{"formula": "In2Sb2SeSTe4", "sg": "P2/m", "case": "lattice fixed to that of Bi2Sb2SeSTe4", "xc": "r²SCAN+D3(BJ)", "remark": "without LO-TO splitting", "top zone-centre optical mode [1/cm]": 185}